TiMo7 (P2/m), neutral Vac_Mo (site 2 of 4), Mo-rich environment, 32 atoms per supercell / DFT-r2SCAN / formation energy 3.6 eV
Cd7HgS4Se4 (P1), neutral Cd vacancy (site 3 of 7), 32-atom cell, from the pure elements / DFT-HSE06 (remark: doubtful: it includes the strain energy of another functional's geometry) / formation energy 4.8 eV
RhAgTe4 (P2/m), neutral Vac_Te (4-fold site), 24-atom supercell, elemental reference states / DFT-HSE06 (remark: doubtful: it includes the strain energy of another functional's geometry) / formation energy 1.8 eV
α-niobium dioxide (I41/a), neutral H_i, O-rich environment, 48 atoms per supercell / optB88-vdW (remark: doubtful: it includes the strain energy of another functional's geometry) / formation energy 0.9 eV
YPdAs (P31m), neutral Vac_Pd, 27-atom supercell, elemental reference states / DFT-HSE06 (remark: doubtful: it includes the strain energy of another functional's geometry) / formation energy 1.5 eV
NaAg2PS4 (I-42m), neutral Ag-on-P antisite, 32-atom cell, from the pure elements / DFT-HSE06 (remark: doubtful: it includes the strain energy of another functional's geometry) / formation energy 6.0 eV
Nb8AsP7 (Cmm2), neutral As_Nb (site 2 of 5), 32-atom supercell, elemental reference states / DFT-r2SCAN / formation energy 4.9 eV
CaCu7O12 (Im-3), neutral O vacancy, 40-atom cell, from the pure elements / DFT-PBEsol / formation energy 0.8 eV
H3OBr, neutral O vacancy in a sheet, 35-atom cell, from the pure elements / DFT-HSE06 / formation energy 4.8 eV
Ag2Ga2Se3Po (C2), neutral Vac_Se (site 1 of 2), 32-atom supercell, elemental reference states / DFT-HSE06 / formation energy 2.5 eV
Mg3Pd2AuGa3 (P-62m), neutral Mg-on-Pd antisite, 27-atom cell, from the pure elements / DFT-r2SCAN / formation energy 1.6 eV
CaMg8Al4 (C2/m), neutral Ca_i, 26-atom supercell, elemental reference states / DFT (LDA) (remark: doubtful: it includes the strain energy of another functional's geometry) / formation energy 1.3 eV
In3Ga5Sb8 (P-4m2), neutral In vacancy (site 2 of 2), 32-atom cell, from the pure elements / r2SCAN+D3(BJ)-ATM (remark: doubtful) / formation energy 2.0 eV
Ca4Au5Si3 (Cm), neutral C interstitial, 36-atom cell, from the pure elements / PET-OMAD-S (machine-learned potential) / formation energy 1.8 eV
Ca2PtNi3 (R-3m), neutral C interstitial, 24-atom cell, from the pure elements / DFT-HSE06 (remark: doubtful: it includes the strain energy of another functional's geometry) / formation energy 0.2 eV
LiRaFeF6 (P312), neutral F vacancy, 27-atom cell, from the pure elements / DFT-HSE06 (remark: doubtful: it includes the strain energy of another functional's geometry) / formation energy 4.2 eV
CuCoNiO4 (Imma), neutral Cu vacancy, 28-atom cell, from the pure elements / DFT-PBEsol / formation energy 1.5 eV
Sc5Ti3N8 (R-3m), neutral Vac_N (next to 4 Sc and 2 Ti), 32-atom supercell, elemental reference states / r2SCAN+D3(BJ) / formation energy 4.4 eV
RbO4Br (Pnma), neutral H_i, 48-atom supercell, elemental reference states / DFT-HSE06 / formation energy -0.4 eV
SrCaPd4In2 (P-6m2), neutral Vac_Pd (11-fold site), 32-atom supercell, elemental reference states / DFT-HSE06 (remark: doubtful: it includes the strain energy of another functional's geometry) / formation energy 1.4 eV
cesium hexachloroplumbate(IV) (P-3), neutral Vac_Cs, 27-atom supercell, elemental reference states / PBEsol+D3 (remark: doubtful: it includes the strain energy of another functional's geometry) / formation energy 6.7 eV
Hf2NbPd9 (P4/mmm), neutral Vac_Hf, 24-atom supercell, elemental reference states / DFT-r2SCAN / formation energy 2.4 eV
G-phase Ti6Ni7Al16, neutral Ni_Ti, 29-atom supercell, elemental reference states / PET-OMat-S (machine-learned potential) / formation energy 0.7 eV
Nb6FeSn2 (P31m), neutral Sn_Nb (14-fold site), 27-atom supercell, elemental reference states / r2SCAN+SOC (remark: doubtful: it includes the strain energy of another functional's geometry) / formation energy 0.6 eV
La2MoO6 (P21/c), neutral Mo_La, 36-atom supercell, elemental reference states / DFT-PBEsol / formation energy 6.8 eV
Hg4SiSe6 (Cc), neutral Vac_Si, 44-atom supercell, elemental reference states / rMS-RPBEl (remark: doubtful: it includes the strain energy of another functional's geometry) / formation energy 2.4 eV
LaPt3Al2 (Cmcm), neutral La_Al, 24-atom supercell, elemental reference states / DFT-HSE06 (remark: doubtful: it includes the strain energy of another functional's geometry) / formation energy 2.0 eV
YGe2TaO8 (I-4), neutral Vac_O (site 1 of 2), 24-atom supercell, elemental reference states / SevenNet-l3i5 (machine-learned potential) / formation energy 3.3 eV
TaMoSe3Te (Pmm2), neutral Mo-on-Ta antisite (next to 6 Se), 24-atom cell, from the pure elements / DFT-r2SCAN (remark: doubtful: it includes the strain energy of another functional's geometry) / formation energy 0.6 eV
Cd5Zn2Se3Te4 (P1), neutral Zn_Te (site 3 of 4), 28-atom supercell, elemental reference states / DFT-r2SCAN / formation energy 3.4 eV
Sc6AlN7 (R-3), neutral Vac_Sc, 28-atom supercell, elemental reference states / DFT-r2SCAN / formation energy 10.0 eV
Nb4C2SiSn (P-6m2), neutral Si_C, 32-atom supercell, elemental reference states / DFT-HSE06 (remark: doubtful: it includes the strain energy of another functional's geometry) / formation energy 2.3 eV